Calculated properties

Nb2C (space group P-3m1, no. 164), dilute-limit La incorporation
functional: r2SCAN
E_sol(La_Nb): 3.29 eV
ΔH_sol(La on Nb site) at saturation: 3.29 eV
relaxation volume of La on the Nb site: 8.5 Å3
binding energy between a vacancy and substitutional lanthanum on the niobium site: 1.29 eV